Computed values

Compound; Space group; Method; Result
Mg3LiHg2; P4/mmm; MN12-SX; density of states within about 0.2 eV of the Fermi level 0.250 states/eV per atom
diiron trisulfide (Fe2S3); C2/m, no. 12; PBEsol+SOC; "density of states within about 0.2 eV of the Fermi level 0.866 states/eV per atom; largest spin moment on one atom 2.653 μB; largest orbital moment on one atom, in size 0.068 μB"